Relaxed structures from a DFT study of N on O's site next to a vacancy of O in GeO2 (P42/mnm)

They can include metastable forms, forms that only their symmetry keeps from distorting, and reference structures, such as a clean host or a free molecule. Many lattices were held, and may come from another functional. Learned potentials proposed many of the starting structures, and made any amorphous part.

A supercell with the defect (28 Ge, 1 N and 54 O atoms, charge -1), relaxed in r2SCAN:
83
Lattice="-4.4116 0 8.6103 -8.8233 -4.4116 0 4.4116 -8.8233 -2.8701" pbc="T T T"
Ge -2.175 -11.012 -1.466
O -5.264 -12.365 -1.418
O -3.558 -9.685 -1.432
O 0.844 -9.688 -1.428
O -0.861 -7.972 -1.433
Ge -2.21 -6.632 -1.432
Ge 2.207 -6.615 -1.397
O 0.844 -5.271 -1.421
O -1.335 -10.176 0.003
Ge -4.432 -8.847 0.008
Ge 0.008 -8.806 0.009
O -7.473 -7.484 0.001
O -3.057 -7.484 0
O 1.344 -7.485 0.015
O -5.77 -5.757 -0.001
O -1.36 -5.754 -0.003
Ge -4.429 -4.417 -0.004
Ge -0.008 -4.409 0.002
O -3.077 -3.074 0.002
O -1.353 -1.367 -0.002
O -5.787 -10.184 0.055
O -5.249 -12.402 1.448
O -3.531 -9.676 1.423
O -5.252 -7.937 1.422
O -0.842 -7.943 1.436
Ge -6.626 -6.613 1.431
Ge -2.215 -6.602 1.432
O -7.986 -5.27 1.417
O -3.57 -5.269 1.425
O -5.252 -3.55 1.441
O -0.862 -3.53 1.431
Ge -2.21 -2.195 1.432
O 0.824 -5.262 1.452
Ge -6.654 -11.068 1.56
O -1.38 -10.244 2.849
O -1.4 -5.699 2.848
O -7.466 -3.07 2.849
O -5.685 -10.083 2.878
Ge -0.148 -8.903 2.903
Ge -4.38 -8.787 2.866
O -7.47 -7.477 2.867
O -3.067 -7.457 2.852
O -5.769 -5.755 2.863
Ge -8.825 -4.414 2.857
Ge -4.402 -4.425 2.877
Ge -0.026 -4.399 2.868
O -3.069 -3.051 2.879
O -1.369 -1.338 2.876
Ge -6.653 -11.056 4.207
O -7.999 -9.675 4.292
O -3.519 -9.658 4.31
O -9.681 -7.95 4.307
O -5.237 -7.926 4.315
N -0.768 -7.906 4.271
Ge -2.134 -6.662 4.316
Ge -6.608 -6.627 4.302
O -7.958 -5.285 4.293
O -3.555 -5.289 4.308
O -5.27 -3.57 4.302
Ge -6.644 -2.241 4.28
Ge -2.209 -2.204 4.313
O -3.547 -0.804 4.359
O -5.76 -10.165 5.695
Ge -8.833 -8.829 5.746
Ge -4.408 -8.822 5.737
Ge -0.004 -8.77 5.703
O -7.471 -7.486 5.737
O -10.154 -5.786 5.736
O -5.774 -5.758 5.747
Ge -8.81 -4.44 5.735
Ge -4.406 -4.433 5.737
O -7.481 -3.086 5.74
O -3.062 -3.077 5.735
O -7.419 -11.894 5.751
O -3.061 -7.468 5.77
O -1.374 -5.722 5.777
O -3.51 -0.871 7.147
O -9.676 -7.964 7.185
Ge -11.033 -6.622 7.173
O -7.969 -5.288 7.179
O -9.676 -3.582 7.151
O -5.27 -3.559 7.172
Ge -6.64 -2.225 7.188

A supercell with the defect (28 Ge, 1 N and 54 O atoms, charge -1), relaxed in HSE06:
83
Lattice="-4.4116 0 8.6103 -8.8233 -4.4116 0 4.4116 -8.8233 -2.8701" pbc="T T T"
Ge -2.174 -11.011 -1.467
O -5.26 -12.367 -1.418
O -3.561 -9.681 -1.433
O 0.842 -9.685 -1.426
O -0.856 -7.971 -1.432
Ge -2.21 -6.63 -1.433
Ge 2.206 -6.616 -1.397
O 0.842 -5.269 -1.42
O -1.339 -10.179 0.002
Ge -4.432 -8.845 0.008
Ge 0.007 -8.803 0.01
O -7.469 -7.481 0.002
O -3.053 -7.478 -0.001
O 1.347 -7.482 0.017
O -5.774 -5.759 -0.001
O -1.362 -5.755 -0.003
Ge -4.431 -4.417 -0.004
Ge -0.008 -4.407 0.002
O -3.076 -3.073 0.003
O -1.359 -1.372 -0.001
O -5.788 -10.184 0.052
O -5.246 -12.405 1.446
O -3.533 -9.673 1.421
O -5.247 -7.937 1.42
O -0.842 -7.948 1.436
Ge -6.626 -6.613 1.431
Ge -2.215 -6.602 1.431
O -7.988 -5.267 1.416
O -3.573 -5.267 1.426
O -5.249 -3.552 1.44
O -0.861 -3.532 1.432
Ge -2.211 -2.194 1.433
O 0.82 -5.257 1.451
Ge -6.65 -11.063 1.559
O -1.388 -10.249 2.849
O -1.4 -5.705 2.847
O -7.464 -3.068 2.848
O -5.68 -10.078 2.878
Ge -0.16 -8.917 2.902
Ge -4.378 -8.784 2.867
O -7.467 -7.473 2.867
O -3.063 -7.457 2.851
O -5.772 -5.757 2.863
Ge -8.825 -4.416 2.857
Ge -4.402 -4.425 2.877
Ge -0.027 -4.4 2.868
O -3.066 -3.048 2.88
O -1.373 -1.34 2.877
Ge -6.65 -11.05 4.206
O -8.002 -9.671 4.292
O -3.521 -9.655 4.313
O -9.679 -7.952 4.306
O -5.232 -7.926 4.316
N -0.767 -7.915 4.27
Ge -2.127 -6.668 4.316
Ge -6.608 -6.626 4.302
O -7.961 -5.283 4.293
O -3.558 -5.285 4.308
O -5.268 -3.571 4.302
Ge -6.647 -2.243 4.278
Ge -2.209 -2.204 4.313
O -3.554 -0.803 4.361
O -7.416 -11.887 5.747
O -5.761 -10.163 5.698
Ge -8.833 -8.829 5.745
Ge -4.407 -8.82 5.738
Ge -0.002 -8.767 5.703
O -7.467 -7.483 5.737
O -10.16 -5.787 5.736
O -5.777 -5.76 5.747
Ge -8.812 -4.438 5.734
Ge -4.406 -4.434 5.736
O -7.48 -3.084 5.74
O -3.059 -3.074 5.735
O -3.056 -7.466 5.77
O -1.373 -5.727 5.777
O -3.516 -0.874 7.146
O -9.674 -7.965 7.183
Ge -11.035 -6.62 7.173
O -7.973 -5.286 7.177
O -9.673 -3.583 7.153
O -5.268 -3.561 7.172
Ge -6.643 -2.227 7.191

A supercell with the defect (28 Ge, 1 N and 54 O atoms, charge -1), relaxed in PBEsol:
83
Lattice="-4.4116 0 8.6103 -8.8233 -4.4116 0 4.4116 -8.8233 -2.8701" pbc="T T T"
Ge -2.171 -11.009 -1.465
O -5.258 -12.361 -1.419
O -3.563 -9.689 -1.432
O 0.837 -9.694 -1.429
O -0.857 -7.969 -1.433
Ge -2.211 -6.632 -1.432
Ge 2.207 -6.615 -1.4
O 0.84 -5.276 -1.421
O -1.338 -10.171 0.006
Ge -4.432 -8.848 0.009
Ge 0.008 -8.806 0.009
O -7.468 -7.488 0.001
O -3.051 -7.489 0.001
O 1.349 -7.489 0.011
O -5.774 -5.755 0
O -1.365 -5.75 -0.004
Ge -4.431 -4.415 -0.003
Ge -0.009 -4.408 0.002
O -3.072 -3.077 0.001
O -1.356 -1.359 -0.004
O -5.792 -10.181 0.055
O -5.247 -12.399 1.448
O -3.535 -9.68 1.425
O -5.248 -7.934 1.422
O -0.83 -7.932 1.437
Ge -6.627 -6.614 1.432
Ge -2.215 -6.602 1.431
O -7.991 -5.275 1.416
O -3.575 -5.273 1.424
O -5.246 -3.545 1.443
O -0.856 -3.524 1.431
Ge -2.21 -2.194 1.432
O 0.817 -5.269 1.453
Ge -6.656 -11.071 1.554
O -1.38 -10.236 2.849
O -1.41 -5.691 2.848
O -7.461 -3.072 2.848
O -5.695 -10.085 2.878
Ge -0.14 -8.894 2.903
Ge -4.382 -8.789 2.867
O -7.465 -7.482 2.867
O -3.06 -7.462 2.852
O -5.773 -5.751 2.863
Ge -8.824 -4.415 2.857
Ge -4.4 -4.426 2.877
Ge -0.028 -4.399 2.869
O -3.065 -3.053 2.88
O -1.374 -1.332 2.876
Ge -6.663 -11.061 4.21
O -8.006 -9.68 4.292
O -3.522 -9.66 4.31
O -9.676 -7.945 4.307
O -5.231 -7.922 4.315
N -0.75 -7.89 4.271
Ge -2.132 -6.664 4.315
Ge -6.608 -6.627 4.303
O -7.962 -5.288 4.293
O -3.559 -5.295 4.308
O -5.264 -3.565 4.303
Ge -6.643 -2.241 4.281
Ge -2.21 -2.203 4.313
O -3.544 -0.801 4.36
O -5.767 -10.162 5.692
Ge -8.833 -8.829 5.746
Ge -4.41 -8.823 5.736
Ge -0.004 -8.769 5.704
O -7.467 -7.49 5.736
O -10.156 -5.785 5.737
O -5.78 -5.753 5.747
Ge -8.81 -4.44 5.735
Ge -4.405 -4.434 5.737
O -7.476 -3.088 5.741
O -3.058 -3.079 5.736
O -7.413 -11.899 5.755
O -3.054 -7.475 5.767
O -1.381 -5.716 5.777
O -3.508 -0.868 7.147
O -9.671 -7.96 7.186
Ge -11.032 -6.622 7.174
O -7.974 -5.291 7.179
O -9.678 -3.58 7.15
O -5.264 -3.553 7.172
Ge -6.638 -2.223 7.187

A supercell with the defect (28 Ge, 1 N and 54 O atoms, charge -1), relaxed in RPBE:
83
Lattice="-4.4116 0 8.6103 -8.8233 -4.4116 0 4.4116 -8.8233 -2.8701" pbc="T T T"
Ge -2.168 -11.004 -1.469
O -5.257 -12.355 -1.419
O -3.563 -9.696 -1.432
O 0.838 -9.699 -1.429
O -0.857 -7.965 -1.433
Ge -2.212 -6.634 -1.431
Ge 2.209 -6.613 -1.396
O 0.838 -5.283 -1.42
O -1.335 -10.164 0.008
Ge -4.438 -8.854 0.011
Ge 0.008 -8.806 0.009
O -7.47 -7.493 0.001
O -3.051 -7.498 0.002
O 1.35 -7.494 0.014
O -5.772 -5.752 0.001
O -1.367 -5.745 -0.004
Ge -4.432 -4.412 -0.004
Ge -0.009 -4.411 0.003
O -3.071 -3.078 -0.001
O -1.352 -1.352 -0.006
O -5.795 -10.18 0.061
O -3.535 -9.685 1.427
O -5.249 -7.931 1.424
O -0.821 -7.918 1.439
Ge -6.628 -6.613 1.432
Ge -2.217 -6.604 1.432
O -7.991 -5.279 1.416
O -3.576 -5.277 1.424
O -5.244 -3.538 1.443
O -0.855 -3.52 1.43
Ge -2.209 -2.193 1.431
O -5.252 -12.395 1.45
O 0.815 -5.281 1.455
Ge -6.672 -11.088 1.567
O -1.37 -10.224 2.849
O -1.416 -5.683 2.849
O -7.459 -3.073 2.848
O -5.704 -10.089 2.879
Ge -0.123 -8.877 2.904
Ge -4.387 -8.795 2.867
O -7.466 -7.489 2.868
O -3.059 -7.471 2.853
O -5.775 -5.746 2.864
Ge -8.821 -4.412 2.857
Ge -4.399 -4.426 2.878
Ge -0.029 -4.401 2.869
O -3.065 -3.056 2.88
O -1.371 -1.328 2.875
Ge -6.685 -11.083 4.194
O -8.007 -9.691 4.29
O -3.521 -9.665 4.307
O -9.675 -7.941 4.308
O -5.232 -7.918 4.313
N -0.738 -7.874 4.271
Ge -2.134 -6.666 4.316
Ge -6.608 -6.627 4.302
O -7.961 -5.289 4.292
O -3.56 -5.302 4.309
O -5.263 -3.56 4.303
Ge -6.639 -2.238 4.283
Ge -2.208 -2.201 4.313
O -3.532 -0.795 4.361
O -5.77 -10.16 5.685
Ge -8.832 -8.832 5.746
Ge -4.414 -8.828 5.735
Ge -0.006 -8.768 5.703
O -7.468 -7.496 5.736
O -10.151 -5.783 5.737
O -5.782 -5.749 5.748
Ge -8.809 -4.439 5.735
Ge -4.405 -4.434 5.737
O -7.474 -3.089 5.74
O -3.059 -3.082 5.736
O -7.41 -11.909 5.755
O -3.052 -7.483 5.769
O -1.384 -5.709 5.777
O -9.682 -3.576 7.147
O -3.499 -0.863 7.146
O -9.671 -7.957 7.187
Ge -11.03 -6.623 7.174
O -7.974 -5.294 7.18
O -5.263 -3.548 7.171
Ge -6.633 -2.219 7.184
